Crystal & System & Theory & Remark & Result \\
\hline
TiSi2(001) (Strukturbericht C54, clean surface) & Zr atom (in C9H17N2Zr; bonded to 2 N and 5 C, and to 2 Si and Ti of the surface) of reacted ZrCp(NMe2)3 (split into C9H17N2Zr (on Si and Ti) and C2H6N (on Ti)), coverage 0.64 per nm² & PBEsol ΔSCF on r2SCAN+rVV10 geometries & not checked against measurements; the thin slab distorts; the surface is metastable, as it has a lower form; other products may be lower; less sure for a transition metal in a compound & core-level Zr 3d5/2 binding-energy shift (relative to Zr bonded to 3 N and 5 C in gaseous ZrCp(NMe2)3, after adding the adsorbate-free surface's work function) -1.42 eV \\
hydroxyl-covered monoclinic ZrO2(001) with a bridging OH density of 7.5 × 10¹⁴ cm⁻² & surface Zr atom (bonded to 6 O, and to N of the adsorbate; 1.0 Å below the adsorbate-free surface's top heavy atom) beside the adsorbed product of the step O-H* + Zr(NMe2)4 → O-Zr(NMe2)3* + HNMe2, coverage 0.93 per nm² & HSE06 ΔSCF on r2SCAN+rVV10 geometries & its lab check passed, but had no case like this; the product may have lower forms; less sure for a transition metal in a compound & binding energy offset of the zirconium 3d5/2 photoemission peak from the substrate's own peak -0.13 eV \\